Simulation summary

At the r2SCAN level, cubic SrMoO3 (space group Pm-3m) shows a ρ_calc of 6.07 g/cm³, an E_hull (compound itself excluded from the hull) of -7 meV per atom, a cohesive energy (E_coh) of 5.83 eV atom⁻¹ and a DOS at EF of 0.28 per eV per atom. Measurements on it find a density of 6.127 g/cm³ (cubic perovskite, theoretical density).
At the r2SCAN level, AlS3Y4 (space group Pm-3m) shows a ρ_calc of 4.39 g/cm³, an E_hull (compound itself excluded from the hull) of 46 meV per atom and a DOS at EF of 0.25 per eV per atom.
At the r2SCAN+rVV10 level, Li6Sn4S5 (space group C2/m) shows a ρ_calc of 3.21 g/cm³, an E_hull (compound itself excluded from the hull) of 69 meV per atom and a cohesive energy (E_coh) of 3.58 eV atom⁻¹.
According to r2SCAN+rVV10, Th3As4 (space group I-43d) has a ρ_calc of 9.45 g/cm³ and a cohesive energy (E_coh) of 6.01 eV atom⁻¹.
According to r2SCAN+rVV10, Al2BaSb4 (space group C2/m) has a ρ_calc of 4.78 g/cm³, an E_hull (compound itself excluded from the hull) of 110 meV per atom and a cohesive energy (E_coh) of 3.40 eV atom⁻¹.
At the r2SCAN+D4 level, ordered Ta0.5Nb0.5Si2P4 (space group Pm) shows a ρ_calc of 3.90 g/cm³, an E_hull (compound itself excluded from the hull) of 53 meV per atom and a DOS at EF of 0.12 per eV per atom.
According to r2SCAN+rVV10, CuTe3ThTl (space group Cmcm) has a ρ_calc of 7.69 g/cm³, an E_hull (compound itself excluded from the hull) of -10 meV per atom and a cohesive energy (E_coh) of 4.26 eV atom⁻¹.
According to r2SCAN+rVV10, SiI2 (silicon diiodide) (space group P-3m1) has a ρ_calc of 4.58 g/cm³, an E_hull (compound itself excluded from the hull) of 310 meV per atom and a cohesive energy (E_coh) of 2.61 eV atom⁻¹.
According to r2SCAN+U, KBa2FeGe2O8 (space group P-3m1) has a ρ_calc of 5.09 g/cm³ and an E_hull (compound itself excluded from the hull) of 61 meV per atom.
According to r2SCAN+rVV10, AuDySrTe3 (space group Pnma) has a ρ_calc of 7.63 g/cm³.
At the r2SCAN level, CN2Ti3 (space group P-3m1) shows a ρ_calc of 5.24 g/cm³, an E_hull (compound itself excluded from the hull) of 11 meV per atom, a cohesive energy (E_coh) of 6.85 eV atom⁻¹ and a DOS at EF of 0.36 per eV per atom.
At the r2SCAN level, BeCu6NiPd (space group I4mm) shows a ρ_calc of 9.09 g/cm³, an E_hull (compound itself excluded from the hull) of 34 meV per atom, a cohesive energy (E_coh) of 4.10 eV atom⁻¹ and a DOS at EF of 0.28 per eV per atom.